{"formula": "vitreous As₂Se₃", "case": "reaction Se-Se + H2 → Se-H + H-Se of one molecule with one Se-Se bond, at one 2.37 Å bond picked as typical, with the attacked Se bonded to 1 Se and 1 As, and the leaving Se to 1 Se and 1 As at an angle of 101° to the bond", "xc": "transition-state theory on r²SCAN+rVV10", "remark": "not checked against measurements; a learned potential made the glass; other bonds change too; no tunnelling or back reaction", "log10 of the attempt frequency in s⁻¹ at 25 °C, including the zero-point energy factor": 12.1, "base-10 logarithm of the unimolecular rate constant in s⁻¹ for reaction of the pre-reactive complex at 400 °C": -1.6, "log10 of the rate in s⁻¹, normalized per bond, at the equilibrium gas loading for 1 bar and 400 °C": -7.5, "log10 of the attempt frequency in s⁻¹ at 400 °C, including the zero-point energy factor": 11.7, "base-10 logarithm of the unimolecular rate constant in s⁻¹ for reaction of the pre-reactive complex at 900 °C": 3.9, "log10 of the rate in s⁻¹, normalized per bond, at the equilibrium gas loading for 1 bar and 900 °C": -1.4}
{"formula": "clean (-111)-oriented monoclinic HfO₂ surface", "case": "Cl atom (bonded to Hf of the surface) of reacted NbCl5 (split into Cl4Nb (on Hf and O) and Cl (on Hf)), coverage 0.76 per nm²", "xc": "r²SCAN+rVV10", "remark": "other products may be lower", "Cl–Hf bond length to the surface [Å]": 2.41, "height z (z = 0 at the top heavy atom of the adsorbate-free surface) [Å]": 1.6}
{"formula": "4H-carborundum", "case": "scandium–fluorine defect pair (Sc_Si–F_C), 4H polytype, charge +1, spin 1/2, on the hexagonal site of C and the quasi-cubic site of Si, about Cs symmetry, nucleus: C with 4 Si at 1.85 to 1.91 Å and 1 Sc at 2.94 Å, 1.85 Å from the atom with the most spin", "xc": "HSE", "isotropic ¹³C hyperfine coupling constant [MHz]": 28.5, "dipolar part of the ¹³C hyperfine interaction, (A∥ − A_iso)/2 [MHz]": 7.26, "local spin population from Voronoi analysis [electrons]": 0.074, "integrated s spin density inside the atomic PAW sphere [electrons]": 0.005, "p contribution to the site's PAW-sphere spin magnetisation [electrons]": 0.033}
{"formula": "one-layer AlGaSe₂Te sheet isostructural with α-In₂Se₃, atomic layers Se-Al-Te-Ga-Se counted from the bottom", "case": "the polar form is the one with its fourfold metal below, in a form with the polarity reversed, on its own relaxed lattice", "xc": "DFT-LDA", "remark": "not checked against measurements; rough, as the gap is nearly or fully closed; the gap closes away from the polar form, so it's sensitive to the k-mesh; the polar form is unstable", "energy difference ΔE with respect to the polar phase [meV per 5-atom cell]": -370.24}